Simulation summary

Compound, Functional, Energy relative to the Cm structure [meV/atom]
CuAu-type In0.5Ga0.5As, PET-MAD-S 1.6 (machine-learned potential), -5.53